{"compound": "CuAg9", "space_group": "C2/m, No. 12", "method": "EAM (force field)", "bulk modulus [GPa]": 109}
{"compound": "HfTiCrSi2", "space_group": "Cmmm", "method": "SevenNet-0 (machine-learned potential)", "remark": "doubtful: it relaxed to a cell whose proportions differ from the given one's by over 8%", "bulk modulus [GPa]": 166}